Computed values

According to Eliashberg theory (on r2SCAN's linear response, with PBEsol's spin-orbit correction), Zr$_{2}$Ir$_{3}$In$_{2}$ in R3m, rhombohedral (spin-orbit: if heavy) has a coherence length without defects in r2SCAN, with any correction for spin-orbit coupling of 140 nm and a product of λ and the phonons' mean square energy of 151 meV².